Relaxed structures from a DFT study of RhH(CO)4 adsorbed on Rh(111) precovered with 6.0 NH per nm²

They can include metastable forms and reference structures, such as a clean host or a free molecule. Learned potentials proposed many of the starting structures, and made any amorphous part.

A slab (C4H7N6O4Rh65), relaxed in rev-vdW-DF2 with the first 32 atoms held:
86
Lattice="10.7803 0 0 -5.3901 9.336 0 0 0 25" pbc="T T F"
Rh 0 1.556 6
Rh 2.695 1.556 6
Rh 5.39 1.556 6
Rh 8.085 1.556 6
Rh -1.347 3.89 6
Rh 1.347 3.89 6
Rh 4.043 3.89 6
Rh 6.738 3.89 6
Rh -2.695 6.224 6
Rh 0 6.224 6
Rh 2.695 6.224 6
Rh 5.39 6.224 6
Rh -4.043 8.558 6
Rh -1.348 8.558 6
Rh 1.348 8.558 6
Rh 4.043 8.558 6
Rh 1.347 0.778 8.2
Rh 4.043 0.778 8.2
Rh 6.738 0.778 8.2
Rh 9.433 0.778 8.2
Rh 0 3.112 8.2
Rh 2.695 3.112 8.2
Rh 5.39 3.112 8.2
Rh 8.085 3.112 8.2
Rh -1.347 5.446 8.2
Rh 1.347 5.446 8.2
Rh 4.043 5.446 8.2
Rh 6.738 5.446 8.2
Rh -2.695 7.78 8.2
Rh 0 7.78 8.2
Rh 2.695 7.78 8.2
Rh 5.39 7.78 8.2
Rh 6.736 2.335 10.35
Rh -4.04 7.013 10.34
Rh -5.385 9.333 10.339
Rh -2.703 9.329 10.34
Rh -1.343 2.334 10.37
Rh 1.348 2.326 10.391
Rh 4.037 2.334 10.368
Rh -2.69 4.673 10.368
Rh 0.016 4.673 10.413
Rh 2.682 4.675 10.415
Rh 5.387 4.673 10.367
Rh -1.345 7 10.39
Rh 1.352 6.986 10.413
Rh 4.051 7.005 10.391
Rh -0.001 9.329 10.367
Rh 2.698 9.332 10.37
Rh -0.016 1.52 12.557
Rh 2.708 1.529 12.559
Rh -1.354 3.895 12.551
Rh 4.04 3.891 12.555
Rh -2.728 6.231 12.563
Rh 5.422 6.227 12.557
Rh -1.372 8.585 12.56
Rh 1.341 8.561 12.55
Rh 4.065 8.588 12.559
Rh 5.378 1.552 12.735
Rh 8.091 1.553 12.744
Rh 1.335 3.723 12.739
Rh 6.736 3.903 12.735
Rh -0.133 6.303 12.733
Rh 2.835 6.316 12.738
H 1.365 5.436 13.113
Rh -4.043 8.558 13.124
N 2.913 0.134 13.929
N 10.557 0.128 13.929
N 6.734 0.634 13.889
N 5.262 3.186 13.89
N 8.208 3.187 13.89
N 6.731 6.747 13.929
C 1.273 3.355 14.679
C -0.425 6.498 14.682
C 3.139 6.527 14.679
H 3.114 0.241 14.932
H 10.362 0.244 14.932
H 6.728 0.597 14.917
H 5.234 3.203 14.918
H 8.238 3.211 14.917
H 6.731 6.52 14.932
Rh 1.357 5.442 14.959
O 1.226 2.505 15.498
O -1.155 6.945 15.496
O 3.869 6.968 15.496
C 1.356 5.444 16.836
O 1.355 5.446 17.991

A slab (C4H7N6O4Rh65), relaxed in rev-vdW-DF2 with the first 32 atoms held:
86
Lattice="10.7803 0 0 -5.3901 9.336 0 0 0 25" pbc="T T F"
Rh 0 1.556 6
Rh 2.695 1.556 6
Rh 5.39 1.556 6
Rh 8.085 1.556 6
Rh -1.347 3.89 6
Rh 1.347 3.89 6
Rh 4.043 3.89 6
Rh 6.738 3.89 6
Rh -2.695 6.224 6
Rh 0 6.224 6
Rh 2.695 6.224 6
Rh 5.39 6.224 6
Rh -4.043 8.558 6
Rh -1.348 8.558 6
Rh 1.348 8.558 6
Rh 4.043 8.558 6
Rh 1.347 0.778 8.2
Rh 4.043 0.778 8.2
Rh 6.738 0.778 8.2
Rh 9.433 0.778 8.2
Rh 0 3.112 8.2
Rh 2.695 3.112 8.2
Rh 5.39 3.112 8.2
Rh 8.085 3.112 8.2
Rh -1.347 5.446 8.2
Rh 1.347 5.446 8.2
Rh 4.043 5.446 8.2
Rh 6.738 5.446 8.2
Rh -2.695 7.78 8.2
Rh 0 7.78 8.2
Rh 2.695 7.78 8.2
Rh 5.39 7.78 8.2
Rh -0.001 0.007 10.347
Rh 5.388 4.665 10.334
Rh -4.035 7.002 10.323
Rh 5.394 0.001 10.365
Rh 8.087 0.002 10.354
Rh -1.351 2.342 10.361
Rh 1.334 2.333 10.422
Rh 4.038 2.336 10.368
Rh 6.73 2.329 10.381
Rh -2.684 4.66 10.368
Rh 0.01 4.671 10.403
Rh 2.684 4.681 10.413
Rh -1.333 6.996 10.392
Rh 1.353 6.997 10.42
Rh 4.05 7.005 10.386
Rh -2.706 9.327 10.352
Rh 5.433 6.217 12.55
Rh 2.713 1.513 12.552
Rh -1.36 3.935 12.569
Rh 4.095 3.921 12.585
Rh 6.732 3.908 12.572
Rh -2.682 6.197 12.557
Rh -1.371 8.59 12.559
Rh 1.385 8.587 12.568
Rh 4.068 8.579 12.553
Rh 0.014 1.583 12.701
Rh 8.088 1.568 12.7
Rh 1.444 3.761 12.737
Rh 2.844 6.318 12.747
Rh -4.03 8.532 12.711
Rh -0.116 6.344 12.758
Rh 5.387 1.565 13.137
H 1.352 5.466 13.126
N 6.782 6.868 13.83
N 5.348 9.317 13.848
N 3.825 0.655 13.932
N -1.364 2.48 13.854
N 5.412 3.378 13.944
N 6.909 0.611 13.979
C 1.612 3.429 14.689
C 3.149 6.487 14.704
C -0.43 6.602 14.677
H 3.59 0.526 14.925
H -1.343 2.503 14.883
H 5.396 3.636 14.939
H 6.745 6.84 14.857
H 5.285 9.265 14.874
H 7.086 0.469 14.982
Rh 1.365 5.481 14.972
O 1.739 2.565 15.486
O 3.909 6.916 15.503
O -1.141 7.073 15.492
C 1.349 5.483 16.847
O 1.358 5.487 18.001

A slab (C4H7N6O4Rh65), relaxed in rev-vdW-DF2 with the first 32 atoms held:
86
Lattice="10.7803 0 0 -5.3901 9.336 0 0 0 25" pbc="T T F"
Rh 0 1.556 6
Rh 2.695 1.556 6
Rh 5.39 1.556 6
Rh 8.085 1.556 6
Rh -1.347 3.89 6
Rh 1.347 3.89 6
Rh 4.043 3.89 6
Rh 6.738 3.89 6
Rh -2.695 6.224 6
Rh 0 6.224 6
Rh 2.695 6.224 6
Rh 5.39 6.224 6
Rh -4.043 8.558 6
Rh -1.348 8.558 6
Rh 1.348 8.558 6
Rh 4.043 8.558 6
Rh 1.347 0.778 8.2
Rh 4.043 0.778 8.2
Rh 6.738 0.778 8.2
Rh 9.433 0.778 8.2
Rh 0 3.112 8.2
Rh 2.695 3.112 8.2
Rh 5.39 3.112 8.2
Rh 8.085 3.112 8.2
Rh -1.347 5.446 8.2
Rh 1.347 5.446 8.2
Rh 4.043 5.446 8.2
Rh 6.738 5.446 8.2
Rh -2.695 7.78 8.2
Rh 0 7.78 8.2
Rh 2.695 7.78 8.2
Rh 5.39 7.78 8.2
Rh -0.005 0.008 10.322
Rh 2.697 0.004 10.341
Rh -2.685 4.674 10.341
Rh -4.047 7.021 10.347
Rh 1.358 2.326 10.424
Rh 4.044 2.336 10.356
Rh 6.734 2.337 10.381
Rh 9.43 2.331 10.361
Rh 0.016 4.669 10.412
Rh 2.688 4.668 10.409
Rh 5.383 4.657 10.369
Rh -1.342 6.99 10.379
Rh 1.35 6.988 10.415
Rh 4.04 6.999 10.39
Rh -0.003 9.326 10.362
Rh 2.691 9.332 10.373
Rh 5.405 6.214 12.544
Rh -1.387 8.528 12.54
Rh 4.046 8.563 12.543
Rh -0.033 1.519 12.573
Rh -1.342 3.851 12.566
Rh 4.045 3.89 12.567
Rh -2.746 6.253 12.566
Rh 1.314 8.559 12.563
Rh 2.73 1.541 12.739
Rh 8.063 1.535 12.725
Rh 5.391 1.562 12.727
Rh -0.153 6.275 12.732
Rh -4.083 8.57 12.707
Rh 1.281 3.749 12.757
Rh 6.766 3.93 12.782
Rh 2.832 6.308 12.753
H 1.363 5.456 13.131
N 10.651 0.02 13.845
N 6.713 0.646 13.898
N 4.06 2.47 13.891
N 8.214 3.128 13.896
N 6.708 5.588 13.868
N -2.633 9.23 13.864
C 1.121 3.447 14.715
C -0.508 6.401 14.683
C 3.213 6.485 14.666
H 10.639 0.056 14.873
H 6.731 0.626 14.925
H 4.027 2.504 14.919
H 8.266 3.158 14.923
H 6.728 5.681 14.892
H -2.589 9.185 14.891
Rh 1.334 5.488 14.976
O 0.997 2.586 15.518
O -1.299 6.781 15.475
O 3.971 6.865 15.485
C 1.336 5.517 16.851
O 1.326 5.531 18.006

A slab (C4H7N6O4Rh65), relaxed in rev-vdW-DF2 with the first 32 atoms held:
86
Lattice="10.7803 0 0 -5.3901 9.336 0 0 0 25" pbc="T T F"
Rh 0 1.556 6
Rh 2.695 1.556 6
Rh 5.39 1.556 6
Rh 8.085 1.556 6
Rh -1.347 3.89 6
Rh 1.347 3.89 6
Rh 4.043 3.89 6
Rh 6.738 3.89 6
Rh -2.695 6.224 6
Rh 0 6.224 6
Rh 2.695 6.224 6
Rh 5.39 6.224 6
Rh -4.043 8.558 6
Rh -1.348 8.558 6
Rh 1.348 8.558 6
Rh 4.043 8.558 6
Rh 1.347 0.778 8.2
Rh 4.043 0.778 8.2
Rh 6.738 0.778 8.2
Rh 9.433 0.778 8.2
Rh 0 3.112 8.2
Rh 2.695 3.112 8.2
Rh 5.39 3.112 8.2
Rh 8.085 3.112 8.2
Rh -1.347 5.446 8.2
Rh 1.347 5.446 8.2
Rh 4.043 5.446 8.2
Rh 6.738 5.446 8.2
Rh -2.695 7.78 8.2
Rh 0 7.78 8.2
Rh 2.695 7.78 8.2
Rh 5.39 7.78 8.2
Rh -1.341 2.345 10.349
Rh -4.04 7.003 10.329
Rh 2.696 0.003 10.376
Rh 8.079 0.002 10.38
Rh 1.357 2.337 10.39
Rh 4.032 2.332 10.392
Rh 6.742 2.333 10.375
Rh -0.008 4.669 10.355
Rh 2.678 4.658 10.377
Rh 5.386 4.66 10.385
Rh 8.071 4.658 10.382
Rh -1.356 7.005 10.383
Rh 1.345 6.989 10.36
Rh 4.049 7.006 10.364
Rh -5.372 9.323 10.399
Rh 0.008 9.329 10.385
Rh 5.462 1.565 12.525
Rh 4.037 3.942 12.548
Rh 0.015 1.582 12.625
Rh 8.112 1.593 12.607
Rh -1.365 3.932 12.575
Rh -2.743 6.197 12.553
Rh 2.759 6.202 12.571
Rh 5.386 6.202 12.586
Rh 2.719 1.618 12.716
Rh 1.351 3.935 12.708
Rh -0.032 6.243 12.695
Rh -4.024 8.535 12.725
Rh 1.376 8.535 12.749
Rh -1.324 8.617 12.67
Rh 4.074 8.603 12.74
Rh 6.762 3.856 12.764
N 6.712 6.884 13.837
N 2.734 0.043 13.889
N 9.44 0.904 13.88
N -0.091 4.676 13.868
N 2.77 7.654 13.875
N -0.049 7.793 13.91
C 1.329 2.371 14.071
H 5.696 1.44 14.21
C 6.845 3.918 14.695
Rh 4.949 2.958 14.813
H 2.705 0.065 14.919
H 9.444 0.945 14.908
H -0.135 4.593 14.893
H 6.758 6.806 14.862
H 2.754 7.587 14.901
H -0.066 7.788 14.938
O 1.247 2.327 15.267
C 3.972 4.448 15.454
O 7.486 4.292 15.614
O 3.404 5.295 15.998
C 5.106 2.008 16.444
O 5.133 1.407 17.429

A slab (C4H7N6O4Rh65), relaxed in rev-vdW-DF2 with the first 32 atoms held:
86
Lattice="10.7803 0 0 -5.3901 9.336 0 0 0 25" pbc="T T F"
Rh 0 1.556 6
Rh 2.695 1.556 6
Rh 5.39 1.556 6
Rh 8.085 1.556 6
Rh -1.347 3.89 6
Rh 1.347 3.89 6
Rh 4.043 3.89 6
Rh 6.738 3.89 6
Rh -2.695 6.224 6
Rh 0 6.224 6
Rh 2.695 6.224 6
Rh 5.39 6.224 6
Rh -4.043 8.558 6
Rh -1.348 8.558 6
Rh 1.348 8.558 6
Rh 4.043 8.558 6
Rh 1.347 0.778 8.2
Rh 4.043 0.778 8.2
Rh 6.738 0.778 8.2
Rh 9.433 0.778 8.2
Rh 0 3.112 8.2
Rh 2.695 3.112 8.2
Rh 5.39 3.112 8.2
Rh 8.085 3.112 8.2
Rh -1.347 5.446 8.2
Rh 1.347 5.446 8.2
Rh 4.043 5.446 8.2
Rh 6.738 5.446 8.2
Rh -2.695 7.78 8.2
Rh 0 7.78 8.2
Rh 2.695 7.78 8.2
Rh 5.39 7.78 8.2
Rh 10.775 0.005 10.34
Rh 5.388 4.67 10.325
Rh -4.037 6.998 10.343
Rh -2.714 9.331 10.346
Rh 0.004 9.327 10.342
Rh 8.093 0.005 10.358
Rh -1.35 2.345 10.359
Rh 1.335 2.337 10.421
Rh 4.045 2.343 10.367
Rh 6.73 2.332 10.386
Rh -2.691 4.663 10.369
Rh 0.008 4.673 10.401
Rh 2.69 4.68 10.405
Rh -1.333 7 10.383
Rh 1.356 6.997 10.419
Rh 4.061 6.993 10.414
Rh 2.727 1.544 12.543
Rh -2.666 6.23 12.544
Rh 4.061 3.886 12.575
Rh 6.723 3.901 12.574
Rh -1.36 3.96 12.574
Rh -1.382 8.597 12.56
Rh 1.4 8.596 12.591
Rh 4.074 8.581 12.557
Rh -0.011 1.593 12.686
Rh 8.073 1.608 12.699
Rh 5.426 6.2 12.742
Rh -4.039 8.574 12.681
Rh 5.388 1.533 12.767
Rh 1.419 3.761 12.757
Rh -0.112 6.358 12.754
Rh 2.792 6.355 12.758
H 1.337 5.451 13.142
N 10.736 0.003 13.84
N 3.928 0.742 13.867
N 6.801 0.713 13.907
N -1.369 2.501 13.857
N 5.375 4.547 13.853
N -3.894 6.985 13.85
C 1.587 3.395 14.687
C -0.412 6.635 14.686
C 2.994 6.628 14.72
H 3.851 0.675 14.891
H 6.789 0.66 14.934
H -1.341 2.522 14.885
H 5.382 4.522 14.882
H -3.847 6.976 14.878
H 5.287 9.283 14.866
Rh 1.314 5.472 14.989
O 1.721 2.536 15.488
O -1.128 7.136 15.481
O 3.691 7.159 15.518
C 1.296 5.468 16.863
O 1.291 5.476 18.017

A slab (C4H7N6O4Rh65), relaxed in rev-vdW-DF2 with the first 32 atoms held:
86
Lattice="10.7803 0 0 -5.3901 9.336 0 0 0 25" pbc="T T F"
Rh 0 1.556 6
Rh 2.695 1.556 6
Rh 5.39 1.556 6
Rh 8.085 1.556 6
Rh -1.347 3.89 6
Rh 1.347 3.89 6
Rh 4.043 3.89 6
Rh 6.738 3.89 6
Rh -2.695 6.224 6
Rh 0 6.224 6
Rh 2.695 6.224 6
Rh 5.39 6.224 6
Rh -4.043 8.558 6
Rh -1.348 8.558 6
Rh 1.348 8.558 6
Rh 4.043 8.558 6
Rh 1.347 0.778 8.2
Rh 4.043 0.778 8.2
Rh 6.738 0.778 8.2
Rh 9.433 0.778 8.2
Rh 0 3.112 8.2
Rh 2.695 3.112 8.2
Rh 5.39 3.112 8.2
Rh 8.085 3.112 8.2
Rh -1.347 5.446 8.2
Rh 1.347 5.446 8.2
Rh 4.043 5.446 8.2
Rh 6.738 5.446 8.2
Rh -2.695 7.78 8.2
Rh 0 7.78 8.2
Rh 2.695 7.78 8.2
Rh 5.39 7.78 8.2
Rh 2.693 0.025 10.345
Rh 5.385 4.668 10.329
Rh 8.082 4.671 10.344
Rh 8.081 0.008 10.418
Rh 10.764 0.007 10.386
Rh 1.34 2.345 10.359
Rh 4.05 2.335 10.354
Rh 6.74 2.328 10.39
Rh 9.426 2.326 10.385
Rh 0.003 4.663 10.354
Rh 2.708 4.66 10.388
Rh -1.334 7.006 10.359
Rh 1.348 7.013 10.402
Rh 4.032 7.019 10.415
Rh 6.724 6.999 10.358
Rh 0.011 9.33 10.383
Rh -0.03 1.559 12.546
Rh -1.396 3.882 12.549
Rh -4.028 8.547 12.523
Rh 5.385 1.526 12.555
Rh 6.732 3.919 12.565
Rh 2.689 6.206 12.592
Rh 5.386 6.224 12.57
Rh -1.392 8.568 12.552
Rh 2.666 1.558 12.702
Rh 8.075 1.639 12.707
Rh 1.36 3.872 12.734
Rh -2.703 6.244 12.704
Rh 4.099 3.877 12.783
Rh 0.004 6.183 12.764
Rh 1.217 8.571 12.761
Rh 4.154 8.555 12.771
H 2.733 7.707 13.547
N -2.735 7.882 13.827
N 4.122 2.207 13.874
N 1.208 2.258 13.876
N 5.505 4.766 13.863
N -1.411 5.317 13.868
N 1.45 5.446 13.911
C 8.014 1.969 14.672
C 0.679 8.836 14.685
C 4.722 8.903 14.678
H 4.174 2.147 14.9
H 1.184 2.193 14.903
H 5.608 4.751 14.886
H -1.44 5.247 14.894
H 1.459 5.499 14.938
H -2.727 7.952 14.852
Rh 2.69 9.299 14.931
O 7.959 2.862 15.449
O -0.241 8.717 15.418
O 5.64 8.814 15.415
C 2.694 9.25 16.811
O 2.692 9.25 17.965

A slab (H6N6Rh64), relaxed in rev-vdW-DF2 with the first 32 atoms held:
76
Lattice="10.7803 0 0 -5.3901 9.336 0 0 0 25" pbc="T T F"
Rh 0 1.556 6
Rh 2.695 1.556 6
Rh 5.39 1.556 6
Rh 8.085 1.556 6
Rh -1.347 3.89 6
Rh 1.347 3.89 6
Rh 4.043 3.89 6
Rh 6.738 3.89 6
Rh -2.695 6.224 6
Rh 0 6.224 6
Rh 2.695 6.224 6
Rh 5.39 6.224 6
Rh -4.043 8.558 6
Rh -1.348 8.558 6
Rh 1.348 8.558 6
Rh 4.043 8.558 6
Rh 1.347 0.778 8.2
Rh 4.043 0.778 8.2
Rh 6.738 0.778 8.2
Rh 9.433 0.778 8.2
Rh 0 3.112 8.2
Rh 2.695 3.112 8.2
Rh 5.39 3.112 8.2
Rh 8.085 3.112 8.2
Rh -1.347 5.446 8.2
Rh 1.347 5.446 8.2
Rh 4.043 5.446 8.2
Rh 6.738 5.446 8.2
Rh -2.695 7.78 8.2
Rh 0 7.78 8.2
Rh 2.695 7.78 8.2
Rh 5.39 7.78 8.2
Rh 5.392 4.667 10.339
Rh 0.011 0.005 10.371
Rh 2.694 0.017 10.366
Rh -1.338 2.339 10.379
Rh 1.349 2.345 10.367
Rh 4.041 2.336 10.36
Rh 6.728 2.343 10.376
Rh -2.695 4.671 10.363
Rh 0.004 4.664 10.363
Rh 2.709 4.655 10.4
Rh -1.34 7.003 10.372
Rh 1.343 6.992 10.379
Rh 4.04 6.993 10.374
Rh 6.737 6.998 10.376
Rh -0.01 9.333 10.365
Rh 2.693 9.335 10.359
Rh 8.085 1.558 12.547
Rh 1.336 8.601 12.537
Rh 4.026 8.563 12.536
Rh -0.073 1.522 12.587
Rh 5.434 1.495 12.591
Rh -1.411 3.849 12.59
Rh 6.741 3.895 12.595
Rh 2.703 6.29 12.598
Rh 5.354 6.264 12.588
Rh -4.083 8.555 12.588
Rh -1.333 8.566 12.604
Rh 2.658 1.556 12.693
Rh 1.359 3.894 12.72
Rh 4.086 3.88 12.739
Rh -2.701 6.25 12.705
Rh 0.02 6.218 12.771
N 4.129 2.213 13.85
N 5.485 4.771 13.841
N -2.725 7.896 13.843
N 1.196 2.275 13.862
N -1.397 5.326 13.872
N 1.484 5.5 13.898
H 1.191 2.241 14.889
H 4.17 2.197 14.877
H 5.53 4.767 14.868
H -1.407 5.295 14.899
H 1.501 5.522 14.925
H -2.704 7.908 14.87
